DFT results

* monoclinic hafnia [No. 14], Se on the O site, O site, CN = 3 (Hf), d_avg = 2.08 Å, M = 0 μB (q = +2), 1 μB (q = +1): r2SCAN (remark: it has rearranged away from the named sites; one charge is never the lowest (negative U); the host also self-traps holes; such energies were too low in their lab check) vertical optical ionization energy, hole to the valence band, initial charge state +2 3.72 eV